Simulation summary

Q: What does r²SCAN give for the (0 0 1) surface plane of tetragonal Sc5MgCo4 [#123]?
A: The E_surf is 0.95 J m-2.

Task: estimate the a hydrogen-like model (on r²SCAN+rVV10's band mass) result for a potassium interstitial (K_i) in orthorhombic Hg2CdTe2Se [#36] (remark: a hydrogen-like estimate).
Answer: donor level below the CBM 0.00 eV and depth of the defect's deepest level from the nearer band edge 0.00 eV

Q: What does r²SCAN give for the (011) surface of Gd7Ni2Te2 [Imm2] (remark: on the first side of (011), with the saddle 0.07 eV below the gas)?
A: The DFT-r2SCAN reaction barrier for H2 dissociation starting from the free molecule and clean surface is 0 eV.

Q: What does r²SCAN give for the (1 0 0) surface plane of cubic Li3Pd [#225]?
A: The E_surf is 0.71 J m-2.

Task: estimate the r²SCAN result for the (0 1 0) surface plane of orthorhombic Sr2Ni9Ge [#65].
Answer: E_surf 1.37 J m-2

Task: estimate the r²SCAN result for the (11-23) surface plane of hexagonal Ta2Cr3Si [#194] (no spin).
Answer: E_surf 3.50 J m-2

Task: estimate the r²SCAN result for tetragonal Ta9VO25 [#82].
Answer: total magnetic moment per atom 0.00 μB/atom

Q: What does r²SCAN+D4 give for monoclinic RhGeTe4 [#12]?
A: The computed bandgap energy is 0.00 eV.

Q: What does r²SCAN give for Ba2GeTe2Se2 [P21/m]?
A: The total magnetic moment per atom is 0.00 μB/atom.

Q: What does r²SCAN give for monoclinic AgMnF5 [#15]?
A: The maximum magnetic moment on an individual atom is 2.63 Bohr magnetons, the spontaneous magnetization is 0.36 T, the magnitude of the spin polarization at the Fermi level is 100 % and the energy change from FM to the most stable non-FM ordering is 12 meV per magnetic atom.

Q: What does r²SCAN give for monoclinic Co6Al19 [#12]?
A: The calculated density is 4.06 g/cm^3, the decomposition energy ΔE_d (compound minus competing phases) is 9 meV per atom, the crystal binding energy relative to isolated atoms is 4.21 eV per atom and the total density of states (TDOS) at E_F is 0.27 per eV per atom.

Task: estimate the r²SCAN+U result for the (1 0 -1) surface plane of triclinic Ca3CuNi4(SO4)8 [#2].
Answer: E_surf 0.56 J m-2